Computed values

Crystal	Case	Functional	Remark	Result
vapor-phase N2H4 addition to MoO2F2 producing MoO(NH2NH)(OH)F2	-	transition-state theory with Eckart tunneling on PBE0-D3(BJ)//ωB97X-D3(BJ)	not checked against measurements; may be far slower at low pressure	log10 of the rate constant in cm³ molecule⁻¹ s⁻¹ (100 °C, high-pressure limit) -21.2; log10 of the rate constant in cm³ molecule⁻¹ s⁻¹ (200 °C, high-pressure limit) -20.0; log10 of the rate constant in cm³ molecule⁻¹ s⁻¹ (300 °C, high-pressure limit) -19.1; log10 of the rate constant in cm³ molecule⁻¹ s⁻¹ (400 °C, high-pressure limit) -18.4
vapor-phase abstraction reaction of IrCl(CO)3 with hydrogen atoms producing Ir(CO)3 and HCl	-	transition-state theory with Eckart tunneling on PBE0-D3(BJ)//ωB97X-D3(BJ)	not checked against measurements; overstated, as the saddle lies below the reactants; strong spin-orbit coupling is left out	log10 of the rate constant in cm³ molecule⁻¹ s⁻¹ (100 °C, high-pressure limit) -8.7; log10 of the rate constant in cm³ molecule⁻¹ s⁻¹ (200 °C, high-pressure limit) -8.6; log10 of the rate constant in cm³ molecule⁻¹ s⁻¹ (300 °C, high-pressure limit) -8.6; log10 of the rate constant in cm³ molecule⁻¹ s⁻¹ (400 °C, high-pressure limit) -8.6
gas-phase silylation Cu(iPr-amd) + SiH4 → Cu(SiH3) + HiPr-amd	HiPr-amd: N,N'-diisopropylacetamidine, iPr-amd: N,N'-diisopropylacetamidinate	transition-state theory with Eckart tunneling on PW6B95-D3(BJ)//ωB97X-D3(BJ)	not checked against measurements; the pair may be trapped as a complex	log10 of the rate constant in cm³ molecule⁻¹ s⁻¹ (100 °C, high-pressure limit) -13.3; log10 of the rate constant in cm³ molecule⁻¹ s⁻¹ (200 °C, high-pressure limit) -13.4; log10 of the rate constant in cm³ molecule⁻¹ s⁻¹ (300 °C, high-pressure limit) -13.4; log10 of the rate constant in cm³ molecule⁻¹ s⁻¹ (400 °C, high-pressure limit) -13.3
homogeneous gas-phase silylation step MoO2F2 + SiH2Cl2 → MoO2(SiHCl2)F + HF	-	transition-state theory with Eckart tunneling on PW6B95-D3(BJ)//ωB97X-D3(BJ)	not checked against measurements	log10 of the rate constant in cm³ molecule⁻¹ s⁻¹ (100 °C, high-pressure limit) -38.1; log10 of the rate constant in cm³ molecule⁻¹ s⁻¹ (200 °C, high-pressure limit) -33.1; log10 of the rate constant in cm³ molecule⁻¹ s⁻¹ (300 °C, high-pressure limit) -29.7; log10 of the rate constant in cm³ molecule⁻¹ s⁻¹ (400 °C, high-pressure limit) -27.4
homogeneous gas-phase protolytic reaction between ZrCl4 and CH3OH producing Zr(CH3O)Cl3 and HCl	-	transition-state theory with Eckart tunneling on ωB97M-V//ωB97X-D3(BJ)	this method missed its lab check on rates	log10 of the rate constant in cm³ molecule⁻¹ s⁻¹ (100 °C, high-pressure limit) -14.0; log10 of the rate constant in cm³ molecule⁻¹ s⁻¹ (200 °C, high-pressure limit) -14.0; log10 of the rate constant in cm³ molecule⁻¹ s⁻¹ (300 °C, high-pressure limit) -13.9; log10 of the rate constant in cm³ molecule⁻¹ s⁻¹ (400 °C, high-pressure limit) -13.8
the gas-phase reaction HfCp2Cl2 + B(OH)(OSiH3)2 → Hf(OB(OSiH3)2)CpCl2 + CpH	second reactant: a molecular model of boron's hydroxyl; surface modeled: silica	transition-state theory with Eckart tunneling on PBE0-D3(BJ)//ωB97X-D3(BJ)	not checked against measurements; part of the path wasn't followed, so the barrier may be higher	log10 of the rate constant in cm³ molecule⁻¹ s⁻¹ (100 °C, high-pressure limit) -25.3; log10 of the rate constant in cm³ molecule⁻¹ s⁻¹ (200 °C, high-pressure limit) -23.5; log10 of the rate constant in cm³ molecule⁻¹ s⁻¹ (300 °C, high-pressure limit) -22.2; log10 of the rate constant in cm³ molecule⁻¹ s⁻¹ (400 °C, high-pressure limit) -21.3
gas-phase protolysis Ir(acac)(CO)2 + HI → IrI(CO)2 + Hacac	Hacac: acetylacetone (enol), acac: acetylacetonate	transition-state theory with Eckart tunneling on PW6B95-D3(BJ)//ωB97X-D3(BJ)	the same calculation in ωB97M-V missed its lab check on rates	log10 of the rate constant in cm³ molecule⁻¹ s⁻¹ (100 °C, high-pressure limit) -21.9; log10 of the rate constant in cm³ molecule⁻¹ s⁻¹ (200 °C, high-pressure limit) -20.1; log10 of the rate constant in cm³ molecule⁻¹ s⁻¹ (300 °C, high-pressure limit) -19.0; log10 of the rate constant in cm³ molecule⁻¹ s⁻¹ (400 °C, high-pressure limit) -18.1
formation of Rh(C2H5)ClI(PF3) from RhCl(PF3) and CH3CH2I by gas-phase oxidative addition	-	transition-state theory with Eckart tunneling on CCSD(T)//ωB97X-D3(BJ)	the same calculation in ωB97M-V missed its lab check on rates; needs a change of spin, so may be far slower; overstated, as the saddle lies below the reactants; may be far slower at low pressure; backside and radical paths weren't searched; its basis overbinds saddles with such heavy atoms, so the barrier is probably too low	log10 of the rate constant in cm³ molecule⁻¹ s⁻¹ (100 °C, singlet path, high-pressure limit) -9.6; log10 of the rate constant in cm³ molecule⁻¹ s⁻¹ (200 °C, singlet path, high-pressure limit) -9.6; log10 of the rate constant in cm³ molecule⁻¹ s⁻¹ (300 °C, singlet path, high-pressure limit) -9.7; log10 of the rate constant in cm³ molecule⁻¹ s⁻¹ (400 °C, singlet path, high-pressure limit) -10.2
the gas-phase ligand exchange Rh(CH2CHCH2)3 + SiH2Cl2 → Rh(CH2CHCH2)2Cl + SiH2ClCH2CHCH2	-	transition-state theory with Eckart tunneling on r²SCAN-D4//ωB97X-D3(BJ)	not checked against measurements; part of the path wasn't followed, so the barrier may be higher	log10 of the rate constant in cm³ molecule⁻¹ s⁻¹ (100 °C, high-pressure limit) -27.0; log10 of the rate constant in cm³ molecule⁻¹ s⁻¹ (200 °C, high-pressure limit) -24.6; log10 of the rate constant in cm³ molecule⁻¹ s⁻¹ (300 °C, high-pressure limit) -23.0; log10 of the rate constant in cm³ molecule⁻¹ s⁻¹ (400 °C, high-pressure limit) -21.8
formation of CuHClI from CuCl and HI by gas-phase oxidative addition	-	transition-state theory with Eckart tunneling on r²SCAN-D4//ωB97X-D3(BJ)	the same calculation in ωB97M-V missed its lab check on rates; needs a change of spin, so may be far slower; may be far slower at low pressure; a path in another spin may be far faster	log10 of the rate constant in cm³ molecule⁻¹ s⁻¹ (100 °C, triplet path, high-pressure limit) -33.4; log10 of the rate constant in cm³ molecule⁻¹ s⁻¹ (200 °C, triplet path, high-pressure limit) -28.7; log10 of the rate constant in cm³ molecule⁻¹ s⁻¹ (300 °C, triplet path, high-pressure limit) -25.6; log10 of the rate constant in cm³ molecule⁻¹ s⁻¹ (400 °C, triplet path, high-pressure limit) -23.3
gas-phase ligand exchange between NbBr5 and Si2H6 to form NbHBr4 and SiH3SiH2Br	-	transition-state theory with Eckart tunneling on PW6B95-D3(BJ)//ωB97X-D3(BJ)	not checked against measurements	log10 of the rate constant in cm³ molecule⁻¹ s⁻¹ (100 °C, high-pressure limit) -22.3; log10 of the rate constant in cm³ molecule⁻¹ s⁻¹ (200 °C, high-pressure limit) -20.7; log10 of the rate constant in cm³ molecule⁻¹ s⁻¹ (300 °C, high-pressure limit) -19.6; log10 of the rate constant in cm³ molecule⁻¹ s⁻¹ (400 °C, high-pressure limit) -18.9
gas-phase ligand exchange between SiCl4 and SiH3N(CH3)2 to form SiCl3N(CH3)2 and SiH3Cl	-	transition-state theory with Eckart tunneling on ωB97M-V//ωB97X-D3(BJ)	not checked against measurements; part of the path wasn't followed, so the barrier may be higher	log10 of the rate constant in cm³ molecule⁻¹ s⁻¹ (100 °C, high-pressure limit) -25.8; log10 of the rate constant in cm³ molecule⁻¹ s⁻¹ (200 °C, high-pressure limit) -23.7; log10 of the rate constant in cm³ molecule⁻¹ s⁻¹ (300 °C, high-pressure limit) -22.3; log10 of the rate constant in cm³ molecule⁻¹ s⁻¹ (400 °C, high-pressure limit) -21.3
the gas-phase reaction Si(CH3)3(OCH3) + Si(OH)(OSiH3)3 → Si(CH3)3(OSi(OSiH3)3) + CH3OH	second reactant: a molecular model of a lone silanol; surface modeled: silica	transition-state theory with Eckart tunneling on ωB97M-V//ωB97X-D3(BJ)	not checked against measurements	log10 of the rate constant in cm³ molecule⁻¹ s⁻¹ (100 °C, high-pressure limit) -30.3; log10 of the rate constant in cm³ molecule⁻¹ s⁻¹ (200 °C, high-pressure limit) -27.7; log10 of the rate constant in cm³ molecule⁻¹ s⁻¹ (300 °C, high-pressure limit) -25.9; log10 of the rate constant in cm³ molecule⁻¹ s⁻¹ (400 °C, high-pressure limit) -24.6
gas-phase oxidative addition MoCp(CO)(NO) + CH3CH2I → Mo(C2H5)CpI(CO)(NO)	-	transition-state theory with Eckart tunneling on r²SCAN-D4//ωB97X-D3(BJ) (ωB97X-V for some structures)	the same calculation in ωB97M-V missed its lab check on rates; may be far slower at low pressure; backside and radical paths weren't searched	log10 of the rate constant in cm³ molecule⁻¹ s⁻¹ (100 °C, high-pressure limit) -13.9; log10 of the rate constant in cm³ molecule⁻¹ s⁻¹ (200 °C, high-pressure limit) -14.3; log10 of the rate constant in cm³ molecule⁻¹ s⁻¹ (300 °C, high-pressure limit) -14.5; log10 of the rate constant in cm³ molecule⁻¹ s⁻¹ (400 °C, high-pressure limit) -14.6
gas-phase metathesis of TaI5 with SiH3N(CH3)2 to form Ta(N(CH3)2)I4 and SiH3I	-	transition-state theory with Eckart tunneling on ωB97M-V//ωB97X-D3(BJ)	not checked against measurements	log10 of the rate constant in cm³ molecule⁻¹ s⁻¹ (100 °C, high-pressure limit) -21.7; log10 of the rate constant in cm³ molecule⁻¹ s⁻¹ (200 °C, high-pressure limit) -20.6; log10 of the rate constant in cm³ molecule⁻¹ s⁻¹ (300 °C, high-pressure limit) -19.9; log10 of the rate constant in cm³ molecule⁻¹ s⁻¹ (400 °C, high-pressure limit) -19.4
gas-phase abstraction Ru(cymene)(chd) + OH → Ru(cyclo[C(C(CH3)2)CHCHC(CH3)CHCH])(chd) + H2O	chd: 1,3-cyclohexadiene, cymene: p-cymene	transition-state theory with Eckart tunneling on ωB97M-V//ωB97X-D3(BJ)	not checked against measurements; overstated, as the saddle lies below the reactants	log10 of the rate constant in cm³ molecule⁻¹ s⁻¹ (100 °C, high-pressure limit) -9.3; log10 of the rate constant in cm³ molecule⁻¹ s⁻¹ (200 °C, high-pressure limit) -9.4; log10 of the rate constant in cm³ molecule⁻¹ s⁻¹ (300 °C, high-pressure limit) -9.8; log10 of the rate constant in cm³ molecule⁻¹ s⁻¹ (400 °C, high-pressure limit) -10.1
protonolysis reaction Al(CH3)3 + (CH3)3CNH2 → Al((CH3)3CNH)(CH3)2 + CH4 in the gas phase	-	transition-state theory with Eckart tunneling on ωB97M-V//ωB97X-D3(BJ)	this method missed its lab check on rates	log10 of the rate constant in cm³ molecule⁻¹ s⁻¹ (100 °C, high-pressure limit) -17.3; log10 of the rate constant in cm³ molecule⁻¹ s⁻¹ (200 °C, high-pressure limit) -16.9; log10 of the rate constant in cm³ molecule⁻¹ s⁻¹ (300 °C, high-pressure limit) -16.5; log10 of the rate constant in cm³ molecule⁻¹ s⁻¹ (400 °C, high-pressure limit) -16.3
the gas-phase protolysis SiH2Cl2 + N2H4 → SiH2ClNHNH2 + HCl	-	transition-state theory with Eckart tunneling on ωB97M-V//ωB97X-D3(BJ)	this method missed its lab check on rates	log10 of the rate constant in cm³ molecule⁻¹ s⁻¹ (100 °C, high-pressure limit) -18.3; log10 of the rate constant in cm³ molecule⁻¹ s⁻¹ (200 °C, high-pressure limit) -17.4; log10 of the rate constant in cm³ molecule⁻¹ s⁻¹ (300 °C, high-pressure limit) -16.8; log10 of the rate constant in cm³ molecule⁻¹ s⁻¹ (400 °C, high-pressure limit) -16.3
homogeneous gas-phase protolytic reaction between Rh(CH2CHCH2)(CO)2 and HCl producing RhCl(CO)2 and CH3CHCH2	-	transition-state theory with Eckart tunneling on r²SCAN-D4//ωB97X-D3(BJ)	the same calculation in ωB97M-V missed its lab check on rates; a lower saddle may exist	log10 of the rate constant in cm³ molecule⁻¹ s⁻¹ (100 °C, high-pressure limit) -20.2; log10 of the rate constant in cm³ molecule⁻¹ s⁻¹ (200 °C, high-pressure limit) -18.8; log10 of the rate constant in cm³ molecule⁻¹ s⁻¹ (300 °C, high-pressure limit) -17.8; log10 of the rate constant in cm³ molecule⁻¹ s⁻¹ (400 °C, high-pressure limit) -17.1
gas-phase reaction Si(OCH3)3(CH2CH2CH3) + Si(OH)(OSiH3)3 → Si(OCH3)2(CH2CH2CH3)(OSi(OSiH3)3) + CH3OH	second reactant: a molecular model of a lone silanol; surface modeled: silica	transition-state theory with Eckart tunneling on PBE0-D3(BJ)//ωB97X-D3(BJ)	not checked against measurements	log10 of the rate constant in cm³ molecule⁻¹ s⁻¹ (100 °C, high-pressure limit) -26.6; log10 of the rate constant in cm³ molecule⁻¹ s⁻¹ (200 °C, high-pressure limit) -24.9; log10 of the rate constant in cm³ molecule⁻¹ s⁻¹ (300 °C, high-pressure limit) -23.8; log10 of the rate constant in cm³ molecule⁻¹ s⁻¹ (400 °C, high-pressure limit) -23.0
the gas-phase abstraction GeCl4 + CH3 → GeCl3 + CH3Cl	-	transition-state theory with Eckart tunneling on ωB97M-V//ωB97X-D3(BJ)	-	log10 of the rate constant in cm³ molecule⁻¹ s⁻¹ (100 °C, high-pressure limit) -22.8; log10 of the rate constant in cm³ molecule⁻¹ s⁻¹ (200 °C, high-pressure limit) -20.6; log10 of the rate constant in cm³ molecule⁻¹ s⁻¹ (300 °C, high-pressure limit) -19.2; log10 of the rate constant in cm³ molecule⁻¹ s⁻¹ (400 °C, high-pressure limit) -18.2
vapor-phase NH3 addition to WOCl4 producing W(NH2)(OH)Cl4	-	transition-state theory with Eckart tunneling on ωB97M-V//ωB97X-D3(BJ)	not checked against measurements; may be far slower at low pressure	log10 of the rate constant in cm³ molecule⁻¹ s⁻¹ (100 °C, high-pressure limit) -31.2; log10 of the rate constant in cm³ molecule⁻¹ s⁻¹ (200 °C, high-pressure limit) -27.4; log10 of the rate constant in cm³ molecule⁻¹ s⁻¹ (300 °C, high-pressure limit) -24.9; log10 of the rate constant in cm³ molecule⁻¹ s⁻¹ (400 °C, high-pressure limit) -23.1
homogeneous gas-phase silylation step BBr3 + Si2H6 → BBr2SiH3 + SiH3Br	-	transition-state theory with Eckart tunneling on r²SCAN-D4//ωB97X-D3(BJ)	not checked against measurements	log10 of the rate constant in cm³ molecule⁻¹ s⁻¹ (100 °C, high-pressure limit) -34.4; log10 of the rate constant in cm³ molecule⁻¹ s⁻¹ (200 °C, high-pressure limit) -30.3; log10 of the rate constant in cm³ molecule⁻¹ s⁻¹ (300 °C, high-pressure limit) -27.6; log10 of the rate constant in cm³ molecule⁻¹ s⁻¹ (400 °C, high-pressure limit) -25.6
the gas-phase reaction SiCl3(CH2CH2CH3) + HOSiH2OSiH2OH → SiCl2(CH2CH2CH3)(OSiH2OSiH2OH) + HCl	path: proton relay through the neighboring OH; second reactant: a molecular model of a pair of neighbouring silanols; surface modeled: silica	transition-state theory with Eckart tunneling on PW6B95-D3(BJ)//ωB97X-D3(BJ)	not checked against measurements; the direct proton transfer may be lower; part of the path wasn't followed, so the barrier may be higher	log10 of the rate constant in cm³ molecule⁻¹ s⁻¹ (100 °C, high-pressure limit) -26.4; log10 of the rate constant in cm³ molecule⁻¹ s⁻¹ (200 °C, high-pressure limit) -24.5; log10 of the rate constant in cm³ molecule⁻¹ s⁻¹ (300 °C, high-pressure limit) -23.2; log10 of the rate constant in cm³ molecule⁻¹ s⁻¹ (400 °C, high-pressure limit) -22.3
formation of IrHCl4 from IrCl3 and HCl by gas-phase oxidative addition	-	transition-state theory with Eckart tunneling on CCSD(T)//ωB97X-D3(BJ)	the same calculation in ωB97M-V missed its lab check on rates; may be far slower at low pressure; strong spin-orbit coupling is left out; its basis overbinds saddles with such heavy atoms, so the barrier is probably too low	log10 of the rate constant in cm³ molecule⁻¹ s⁻¹ (100 °C, high-pressure limit) -13.5; log10 of the rate constant in cm³ molecule⁻¹ s⁻¹ (200 °C, high-pressure limit) -13.4; log10 of the rate constant in cm³ molecule⁻¹ s⁻¹ (300 °C, high-pressure limit) -13.4; log10 of the rate constant in cm³ molecule⁻¹ s⁻¹ (400 °C, high-pressure limit) -13.3
homogeneous gas-phase silylation step MoF6 + Si2H6 → Mo(SiH3)F5 + SiH3F	-	transition-state theory with Eckart tunneling on CCSD(T)//ωB97X-D3(BJ)	not checked against measurements; its basis overbinds saddles with such heavy atoms, so the barrier is probably too low	log10 of the rate constant in cm³ molecule⁻¹ s⁻¹ (100 °C, high-pressure limit) -38.5; log10 of the rate constant in cm³ molecule⁻¹ s⁻¹ (200 °C, high-pressure limit) -33.4; log10 of the rate constant in cm³ molecule⁻¹ s⁻¹ (300 °C, high-pressure limit) -30.1; log10 of the rate constant in cm³ molecule⁻¹ s⁻¹ (400 °C, high-pressure limit) -27.7
gas-phase reaction WF6 + Si(OH)(NH2)3 → W(OSi(NH2)3)F5 + HF	second reactant: a molecular model of a silanol on nitride; surface modeled: silicon nitride	transition-state theory with Eckart tunneling on PW6B95-D3(BJ)//ωB97X-D3(BJ)	not checked against measurements	log10 of the rate constant in cm³ molecule⁻¹ s⁻¹ (100 °C, high-pressure limit) -20.9; log10 of the rate constant in cm³ molecule⁻¹ s⁻¹ (200 °C, high-pressure limit) -19.7; log10 of the rate constant in cm³ molecule⁻¹ s⁻¹ (300 °C, high-pressure limit) -18.9; log10 of the rate constant in cm³ molecule⁻¹ s⁻¹ (400 °C, high-pressure limit) -18.4
vapor-phase abstraction reaction of BBr3 with hydrogen atoms producing BBr2 and HBr	-	transition-state theory with Eckart tunneling on ωB97M-V//ωB97X-D3(BJ)	-	log10 of the rate constant in cm³ molecule⁻¹ s⁻¹ (100 °C, high-pressure limit) -21.2; log10 of the rate constant in cm³ molecule⁻¹ s⁻¹ (200 °C, high-pressure limit) -18.8; log10 of the rate constant in cm³ molecule⁻¹ s⁻¹ (300 °C, high-pressure limit) -17.3; log10 of the rate constant in cm³ molecule⁻¹ s⁻¹ (400 °C, high-pressure limit) -16.2
gas-phase ligand exchange MoH2Cp2 + BCl3 → MoHCp2Cl + BHCl2	-	transition-state theory with Eckart tunneling on r²SCAN-D4//ωB97X-D3(BJ)	not checked against measurements	log10 of the rate constant in cm³ molecule⁻¹ s⁻¹ (100 °C, high-pressure limit) -20.8; log10 of the rate constant in cm³ molecule⁻¹ s⁻¹ (200 °C, high-pressure limit) -19.7; log10 of the rate constant in cm³ molecule⁻¹ s⁻¹ (300 °C, high-pressure limit) -18.9; log10 of the rate constant in cm³ molecule⁻¹ s⁻¹ (400 °C, high-pressure limit) -18.3
the gas-phase oxidative addition Ni(CO)3 + SiH2Cl2 → Ni(SiH2Cl)Cl(CO)3	-	transition-state theory with Eckart tunneling on PW6B95-D3(BJ)//ωB97X-D3(BJ)	the same calculation in ωB97M-V missed its lab check on rates; may be far slower at low pressure	log10 of the rate constant in cm³ molecule⁻¹ s⁻¹ (100 °C, high-pressure limit) -30.0; log10 of the rate constant in cm³ molecule⁻¹ s⁻¹ (200 °C, high-pressure limit) -26.8; log10 of the rate constant in cm³ molecule⁻¹ s⁻¹ (300 °C, high-pressure limit) -24.7; log10 of the rate constant in cm³ molecule⁻¹ s⁻¹ (400 °C, high-pressure limit) -23.2
homogeneous gas-phase silylation step ScCl3 + Si2H6 → Sc(SiH3)Cl2 + SiH3Cl	-	transition-state theory with Eckart tunneling on r²SCAN-D4//ωB97X-D3(BJ)	not checked against measurements	log10 of the rate constant in cm³ molecule⁻¹ s⁻¹ (100 °C, high-pressure limit) -28.1; log10 of the rate constant in cm³ molecule⁻¹ s⁻¹ (200 °C, high-pressure limit) -24.4; log10 of the rate constant in cm³ molecule⁻¹ s⁻¹ (300 °C, high-pressure limit) -22.5; log10 of the rate constant in cm³ molecule⁻¹ s⁻¹ (400 °C, high-pressure limit) -21.2
gas-phase ligand exchange between SiCl(CH3)3 and Zn(C2H5)2 to form Si(CH2CH3)(CH3)3 and Zn(C2H5)Cl	-	transition-state theory with Eckart tunneling on ωB97M-V//ωB97X-D3(BJ)	not checked against measurements	log10 of the rate constant in cm³ molecule⁻¹ s⁻¹ (100 °C, high-pressure limit) -34.1; log10 of the rate constant in cm³ molecule⁻¹ s⁻¹ (200 °C, high-pressure limit) -30.2; log10 of the rate constant in cm³ molecule⁻¹ s⁻¹ (300 °C, high-pressure limit) -27.7; log10 of the rate constant in cm³ molecule⁻¹ s⁻¹ (400 °C, high-pressure limit) -25.9